DFT results

1. Mn2Fe4O3(PO4)3 (C2/c): r2SCAN+U total magnetic moment per atom 0.00 Bohr magnetons per atom
2. Co2NiIn7 (I4/mmm): DFT-r2SCAN total magnetic moment per atom 0.00 Bohr magnetons per atom
3. MoAu5P4 (Cmc2_1): r2SCAN+rVV10 total magnetic moment per atom 0.00 Bohr magnetons per atom
4. ordered Sr0.6Ca0.4O (C2/m): DFT-r2SCAN total magnetic moment per atom 0.00 Bohr magnetons per atom
5. CaYNTe (R3m): r2SCAN+rVV10 total magnetic moment per atom 0.00 Bohr magnetons per atom
6. LiAg2VO4 (Cmce): DFT-r2SCAN total magnetic moment per atom 0.00 Bohr magnetons per atom
7. MnGaSi (Cmmm): DFT-r2SCAN total magnetic moment per atom 0.00 Bohr magnetons per atom
8. BiSc3O6 (P2_1/m): r2SCAN+rVV10 total magnetic moment per atom 0.00 Bohr magnetons per atom
9. Mo4Te3 (Cccm): r2SCAN+rVV10 total magnetic moment per atom 0.00 Bohr magnetons per atom
10. Zr3MoN5 (P2/m): DFT-r2SCAN total magnetic moment per atom 0.00 Bohr magnetons per atom
11. PdCu2Bi (Pmmn): r2SCAN+rVV10 total magnetic moment per atom 0.00 Bohr magnetons per atom
12. CaMo (Cmcm): DFT-r2SCAN total magnetic moment per atom 0.01 Bohr magnetons per atom